We ran r²SCAN on Zr migration along the Σ5 (310)[001] symmetric tilt grain boundary in fcc Rh (remark: this method missed its lab check; may depend on the cell's width) and found that its segregation energy referenced to the solute's lowest-energy site in bulk Rh (negative values favor segregation) is -0.88 eV.